tetragonal Sc₂WO₆ [P4₂/mnm] by strained cells' levels (r²SCAN, without spin-orbit coupling) => CBM deformation potential E_def 1.1 eV
Sr3P14 [P21/c] by strained cells' levels (r²SCAN, without spin-orbit coupling) => CBM deformation potential E_def 1.6 eV
tetragonal CuGa₂AsTe₂ [I-4m2] by strained cells' levels (r²SCAN, without spin-orbit coupling) => CBM deformation potential E_def 6.9 eV
cubic WFeSi [F-43m] by strained cells' levels (r²SCAN, without spin-orbit coupling) => CBM deformation potential E_def 2.3 eV
CsZn4P3 [P4/mmm] by strained cells' levels (r²SCAN, without spin-orbit coupling) => CBM deformation potential E_def 6.1 eV
Sn7SiO16 [Immm] by strained cells' levels (r²SCAN, without spin-orbit coupling) => CBM deformation potential E_def 10.2 eV
trigonal Bi₂In₄Se₉ [P-3c1] by strained cells' levels (r²SCAN, without spin-orbit coupling) => CBM deformation potential E_def 3.7 eV
tetragonal Cu₂CdCl₄ [I-42m], temperature: 900, bands: hse06, carriers: electrons, doping: 19 by strained cells' levels (r²SCAN, without spin-orbit coupling) => CBM deformation potential E_def 1.6 eV
tetragonal Mg₂CdZnSe₄ [I-42m] by strained cells' levels (r²SCAN, without spin-orbit coupling) => CBM deformation potential E_def 3.8 eV
rhombohedral SnGe₄Te₄Se [R3m] by strained cells' levels (r²SCAN, without spin-orbit coupling) => CBM deformation potential E_def 3.1 eV
cubic ordered In₀.₈₇₅Al₀.₁₂₅As [F-43m] by strained cells' levels (r²SCAN, without spin-orbit coupling) => CBM deformation potential E_def 6.6 eV
tetragonal Zn₃BeTe₄ [I-42m], temperature: 900, bands: hse06, carriers: electrons, doping: 19 by strained cells' levels (r²SCAN, without spin-orbit coupling) => CBM deformation potential E_def 3.7 eV